Calculated properties

Compound & Space group & Case & Method & Result \\
\hline
Zn5Te4Se(120) slab & I-4 & - & the study of adsorption in HSE06+D4 (starting from r2SCAN+rVV10's structures) & HSE06+D4 adsorption energy of oxygen 1.95 eV; HSE06+D4 adsorption energy of sulfur 0.49 eV; HSE06-D4 adsorption energy of O relative to that of S 1.463 eV \\
CoW3B3(131) slab & Cmcm & ISPIN = 1 & r2SCAN & surface energy σ 3.38 J m⁻² \\
Y15VO32 & Cm & - & r2SCAN & density ρ 5.19 g/cc; formation energy with respect to competing phases 97 meV atom⁻¹; cohesion energy 6.42 eV per atom \\
TiTeSe(001) slab & P2_1/m & - & r2SCAN+rVV10 & work function φ 5.18 eV \\